| compound | space group | case | method | remark | surface formation energy [J/m2] | lab value |
|---|---|---|---|---|---|---|
| CoPt(001) | Pmma, #51 | 4.6 Å thick layer | MACE-MPA-0 (machine-learned potential) | - | 1.67 | - |
| ordered Cd0.75Zn0.25Se0.5Te0.5(010) | Cm, #8 | 11.1 Å thick layer | PET-OMat-S (machine-learned potential) | - | 0.19 | - |
| CaGa2As2(11-20) | R-3m, #166 | 8.1 Å thick layer | PBEsol | doubtful: it includes the strain energy of another functional's geometry | 0.83 | - |
| Y2AlSi2(100) | Immm, #71 | 6.1 Å thick layer | MACE-MPA-0 (machine-learned potential) | - | 1.35 | - |
| Ti(0001) | P6/mmm, #191 | 15.8 Å thick layer | PBEsol | - | 2.67 | Ti (P63/mmc): mean surface energy 1.7 J/m² |
| Mn3Ir | P63/mmc | (0001) surface, 4.0 Å film | LDA | doubtful: it includes the strain energy of another functional's geometry | 3.44 | - |
| Ni2TlS2(101) | I4/mmm, #139 | 3.6 Å thick layer | r2SCAN | - | 0.39 | - |
| GaAl2(001) | C2/c, #15 | 9.2 Å thick layer | MACE-MPA-0 (machine-learned potential) | - | 0.62 | - |
| TaNbC2 | C2/m | (100) surface, 4.4 Å film | PET-OMat-S (machine-learned potential) | - | 1.41 | - |
| MnFeTe2(10-10) | P-3m1, #164 | 14.4 Å thick layer | PBE | - | 0.55 | - |
| Al2GaP2As(11-20) | P3m1, #156 | 5.9 Å thick layer | CHGNet 0.3.0+D3(BJ) (machine-learned potential) | - | 0.75 | - |
| SrAg2 | Imma | (110) surface, 6.0 Å film | MACE-MPA-0 (machine-learned potential) | - | 0.64 | - |